First-principles data

WC run on C13H6F4O4S in P212121 finished: calculated smallest direct gap = 2.643 eV
HSE run on Tl2GeSe3 in P-1, ε_biax = +1.5% in the (001) plane, all other strains zero (remark: doubtful) finished: electron effective mass = 0.44 electron masses
PBE0 run on YAlO2S in P4mm, under biaxial strain of -2.4% in the (001) plane finished: calculated band gap = 5.4 eV
DFT-LDA run on Mo6RhPd in Pm-3 finished: calculated band gap = 0.0 eV
BEEF-vdW run on W2IrAg in Pmm2, at p = 4 GPa finished: calculated band gap = 0.0 eV
DFT-LDA run on cubic double perovskite strontium aluminum tantalate finished: calculated band gap = 3.6 eV
r²SCAN run on CaMnAs in P4/nmm, at p = 4.5 GPa (remark: doubtful) finished: volume = 20 Å³ per atom
HSE run on Ga3Al5As3Sb5 in R3m finished: calculated band gap = 0.4 eV
GGA-PBEsol run on Sr2NaAuO4 in P4/mmm finished: formation energy = -1.9 eV per atom
DFT-LDA run on Ti4VC2N3 in R3m (remark: doubtful: it includes the strain energy of another functional's geometry) finished: formation energy = -1.7 eV per atom
DD-RSH-CAM run on Mg2Al2Se5 in P-3m1, at p = 3 GPa finished: calculated band gap = 2.7 eV
TPSS run on Mg2SnHgSe4 in C2/m (remark: doubtful: it includes the strain energy of another functional's geometry) finished: formation energy = -0.8 eV per atom
HSE06+BSE run on Xe (xenon) in Im-3m finished: median energy of the optical transitions = 8.283 eV
HSE run on SrZn5 in F-43m finished: density of states within about 0.2 eV of the Fermi level = 0.382 states/eV per atom
HSE run on BaBF5 in Pmn2_1, under biaxial strain of +1% in the (001) plane finished: calculated band gap = 9.8 eV
v2-sregTM run on LiMnIrO6 in P-31c (remark: doubtful) finished: spin polarisation near the Fermi level = -28.59 %, largest spin moment on one atom = 2.415 μB